According to r2SCAN, a self-supporting film (orientation (111), thickness 3.11 nm) of Ir [Fm-3m, cubic] (slab of 14 atomic layers, ordered N adlayer (7.8 atoms/nm²) on the top surface, 300 K, transport along [10-1], projected onto atomic spheres) (remark: the adsorbed layer is unstable against desorbing as molecules) has a fraction of the ballistic conductance carried by the adsorbed N atoms of 0.6 %, a G_layer/G_total (ballistic, layer 1 from the top) of 5.9 %, a G_layer/G_total (ballistic, layer 2 from the top) of 7.4 %, a G_layer/G_total (ballistic, layer 3 from the top) of 6.3 %, a G_layer/G_total (ballistic, layer 4 from the top) of 6.8 % and a G_layer/G_total (ballistic, layer 5 from the top) of 7.3 %.